DFT results

tetragonal Ga2AlPAs2 (I-4m2), -1.2% biaxial strain in the (100) plane by GW (G₀W₀@PBE) → calculated minimum direct band gap 2.053 eV
GaB2N2P (P3m1), at 12 GPa by HSE06@PBE → calculated minimum direct band gap 1.854 eV